Calculated properties

We ran DFT (r2SCAN) on the 99Ru Mössbauer spectrum of SmRuSi (P4/nmm) and found that its Ru Mössbauer shift δ (w.r.t. Ru metal) is -0.25 mm/s, its quadrupole coupling eQV_zz at the Ru site is 0.44 mm/s, its main component Vzz of the EFG tensor at Ru is 5.71 ×10²¹ V/m² and its Ru-site field-gradient asymmetry parameter is 0.00.

When the Mössbauer signal from 99Ru nuclei in NO₂RuF₆ (Cmmm) is calculated with r²SCAN+rVV10, the Ru Mössbauer shift δ (w.r.t. Ru metal) is 0.08 mm/s, the quadrupole coupling eQV_zz at the Ru site is -0.20 mm/s, the main component Vzz of the EFG tensor at Ru is -2.57 ×10²¹ V/m² and the Ru-site field-gradient asymmetry parameter is 0.34.